AlN, thin (110)-oriented layer, ca. 11 Å thick by PW91 => VBM depth below vacuum 5.6 eV
Na6CuAgO4 (space group R-3) by PBE0 => theoretical bandgap 3.9 eV